{"formula": "molybdenum(IV) telluride", "case": "ultrathin sheet, both in-plane lattice constants changed by +1.5%", "xc": "PBE", "energy relative to the unstrained structure [meV per atom]": 5.754, "average in-plane stress (tensile positive) [N/m]": 1.618}
{"formula": "rutile germanium(IV) oxide", "case": "+1% equibiaxial strain in (001)", "xc": "PET-OMAD-S (machine-learned potential)", "energy relative to the unstrained structure [meV per atom]": 2.035, "half-trace of the in-plane stress tensor (compression negative) [GPa]": 3.379}
{"formula": "Pb3Ti2SnO9", "sg": "Cm, monoclinic", "case": "uniaxial strain ε = -3% along [001]", "xc": "MACE-MPA-0 (machine-learned potential)", "energy relative to the unstrained structure [meV per atom]": 3.546, "longitudinal stress in uniaxial tension (+) or compression (−) [GPa]": -2.669}
{"formula": "HfFe6Ga6", "sg": "Immm", "case": "+1.5% biaxial strain in the (001) plane", "xc": "PET-OMat-S (machine-learned potential)", "energy relative to the unstrained structure [meV per atom]": 4.954, "half-trace of the in-plane stress tensor (compression negative) [GPa]": 3.722}
{"formula": "Ni9GaAl2", "sg": "P4/mmm, tetragonal", "case": "+3% strain along the [100] axis, no transverse cell relaxation", "xc": "SevenNet-l3i5 (machine-learned potential)", "energy relative to the unstrained structure [meV per atom]": 7.470, "longitudinal stress in uniaxial tension (+) or compression (−) [GPa]": 6.869}
{"formula": "copper iron tin sulphide", "sg": "Fmm2, orthorhombic", "case": "+3.38% shear deformation between [010] and [100]", "xc": "MACE-MPA-0 (machine-learned potential)", "energy relative to the unstrained structure [meV per atom]": 1.002, "tangential stress [GPa]": 0.472}
{"formula": "coesite (silicon(IV) oxide)", "case": "+0.75% equibiaxial strain in (001)", "xc": "PET-OMat-S (machine-learned potential)", "energy relative to the unstrained structure [meV per atom]": 0.872, "half-trace of the in-plane stress tensor (compression negative) [GPa]": 1.537}
{"formula": "rhombohedral bismuth iron oxide", "case": "uniaxial strain ε = -2% along [0001]", "xc": "MACE-MPA-0 (machine-learned potential)", "energy relative to the unstrained structure [meV per atom]": 1.960, "longitudinal stress in uniaxial tension (+) or compression (−) [GPa]": -2.469}
{"formula": "Re3B", "sg": "Cmcm, orthorhombic", "case": "-2.4% strain along the [100] axis, no transverse cell relaxation", "xc": "PET-OMat-S (machine-learned potential)", "energy relative to the unstrained structure [meV per atom]": 12.63, "longitudinal stress in uniaxial tension (+) or compression (−) [GPa]": -13.83}
{"formula": "Mg3CuCl8", "case": "ultrathin sheet, both in-plane lattice constants changed by +0.8%", "xc": "SevenNet-l3i5 (machine-learned potential)", "energy relative to the unstrained structure [meV per atom]": 0.671, "average in-plane stress (tensile positive) [N/m]": 0.346}
{"formula": "W5MoN6", "sg": "Imm2, orthorhombic", "case": "(001)-plane biaxial strain: +4.5%, cell clamped out of plane", "xc": "PET-OMAD-S (machine-learned potential)", "energy relative to the unstrained structure [meV per atom]": 94.90, "half-trace of the in-plane stress tensor (compression negative) [GPa]": 30.74}
{"formula": "ZrTa4C5", "sg": "R-3m", "case": "-1% biaxial strain in the (0001) plane", "xc": "SevenNet-l3i5 (machine-learned potential)", "energy relative to the unstrained structure [meV per atom]": 3.518, "half-trace of the in-plane stress tensor (compression negative) [GPa]": -4.897}